With r2SCAN+rVV10, we obtain for a freestanding ZrO2 membrane with (110) faces and 8 cation layers, derived from the polar oIII polymorph (Pca2_1) (top and bottom surfaces each with 3 adsorbed NH3 per 37 Å² cell, polar direction c) (remark: not checked against measurements; some molecules are loosely bound and turn easily; sensitive to the arrangement of H; the k-mesh can miss a band edge) a χ (bulk CBM, two-surface average) of 1.06 eV.
With r2SCAN+rVV10, we obtain for a freestanding HfO2 membrane with (001) faces and 6 cation layers, derived from the polar oIII polymorph (Pca2_1) (polar along c, added Cl⁻/H⁺ ion pairs at 1 per 26 Å² cell, anion on the positive face and cation on the negative) (remark: not checked against measurements; sensitive to the arrangement of H; the k-mesh can miss a band edge) a bulk-based EA of the positively polarized surface of 2.27 eV and a χ (bulk CBM, P⁻ surface) of 1.88 eV.
With one-shot HSE06 on r2SCAN+rVV10 orbitals and geometries, we obtain for a freestanding anatase-phase (I41/amd) TiO2 nanosheet with (001) faces and 6 cation layers (2×2 cell, with 1 × (O replaced by 2 F) on each face per 57 Å² cell) (remark: not checked against measurements; one-shot gaps come out too wide in this compound; the k-mesh can miss a band edge) an EA (average of both surfaces) of 4.56 eV and a computed VBM–CBM gap (counting any surface states) of 3.84 eV.
With r2SCAN+rVV10, we obtain for a freestanding Hf0.5Zr0.5O2 membrane with (111) faces and 2 cation layers, derived from the polar oIII polymorph (Pca2_1) (c as the polar axis, Hf layers alternating with Zr layers, each surface carrying 4 adsorbed H2O per 45 Å²) (remark: not checked against measurements; some molecules are loosely bound and turn easily; sensitive to the arrangement of H; the k-mesh can miss a band edge) a bulk-based EA of the positively polarized surface of 1.17 eV and a χ (bulk CBM, P⁻ surface) of 1.48 eV.